First-principles data

Calculations on Zr3Ta3Al2C4 [P3m1] with DFT (r2SCAN) yield a volume of 14.5 Å³ per atom.
Calculations on Ga5As4Sb [R3m] (-2.4% axial strain in the [0001] direction) with DFT (PBEsol) yield an energy relative to the unstrained cell of 5.447 meV/atom and a uniaxial stress, positive in tension of -2.908 GPa.
Calculations on a two-dimensional crystal of VTe2 with WC (remark: doubtful) yield a density of states within about 0.2 eV of the Fermi level of 0.690 states/eV per atom and a largest spin moment on one atom of 0.510 μB.
Calculations on Mo4S7Se [Pm] (+0.75% uniaxial strain along [010]) with PBE+D3(BJ) yield a calculated smallest direct gap of 1.339 eV.
Calculations on BiSbSe3 [Cm] with PBE+D3(BJ) yield a volume of 26.8 Å³ per atom.
With rVV10, we obtain for NiCu2Al6 [P-3m1] a density of states within about 0.2 eV of the Fermi level of 0.327 states/eV per atom.
Calculations on CdHgZn2Se4 [P3m1] with DFT (PBEsol) yield an elastic constant C44 of 15.67 GPa.
Calculations on a two-dimensional crystal of Bi2Ga2As3Br3 (constrained to the Bi2In2As3Br3 lattice) with HSE06@PBE yield a calculated smallest direct gap of 1.248 eV.